First-principles data

- the gas-phase dissociation SiH3(OCH2CF3)⁻ → SiH3 + OCH2CF3⁻: ωB97M-V//ωB97X-D3(BJ) (remark: not checked against measurements; the ion is at best metastable) ΔE of dissociation at 0 K 1.60 eV
- gas-phase dissociation RuMe(CO)2⁺ → RuMe(CO) + CO⁺: ωB97M-V//ωB97X-D3(BJ) (remark: not checked against measurements) ΔE of dissociation at 0 K 8.62 eV
- reaction MoCl(CO)⁺(g) → Mo(CO)⁺(g) + Cl(g): ωB97M-V//ωB97X-D3(BJ) (remark: not checked against measurements) ΔE of dissociation at 0 K 3.10 eV
- gas-phase dissociation Zn(OEt)⁺ → Zn + OEt⁺ (rearranged): ωB97M-V//ωB97X-D3(BJ) (remark: not checked against measurements; the ion is at best metastable) ΔE of dissociation at 0 K -0.81 eV
- gas-phase dissociation AlPhCl2⁻ → AlPhCl + Cl⁻: ωB97M-V//ωB97X-D3(BJ) (remark: not checked against measurements) ΔE of dissociation at 0 K 2.47 eV
- reaction NHBr₂⁺(g) → NHBr⁺(g) + Br(g): ωB97M-V//ωB97X-D3(BJ) (remark: not checked against measurements; a ground state's spin is unsure) ΔE of dissociation at 0 K 2.61 eV
- O atom loss from gas-phase LuOCl⁻ to give LuCl⁻: ωB97M-V//ωB97X-D3(BJ) (remark: not checked against measurements) ΔE of dissociation at 0 K 6.86 eV
- gas-phase dissociation BMe2(iPr)⁺ → BMe2 + iPr⁺: ωB97M-V//ωB97X-D3(BJ) (remark: not checked against measurements) ΔE of dissociation at 0 K 2.47 eV
- ReO₃Br⁺ → Br⁺ + ReO₃ in the gas phase: ωB97M-V//ωB97X-D3(BJ) (remark: not checked against measurements) ΔE of dissociation at 0 K 3.29 eV
- reaction SiH₂F₂⁺(g) → SiHF₂⁺(g) + H(g): ωB97M-V//ωB97X-D3(BJ) (remark: not checked against measurements) ΔE of dissociation at 0 K 0.32 eV
- gas-phase dissociation SiMe2Cl⁺ → SiMeCl⁺ + CH3: ωB97M-V//ωB97X-D3(BJ) (remark: not checked against measurements) ΔE of dissociation at 0 K 4.28 eV
- gas-phase dissociation BMeCl⁻ → BCl⁻ + CH3: ωB97M-V//ωB97X-D3(BJ) (remark: not checked against measurements) ΔE of dissociation at 0 K 3.52 eV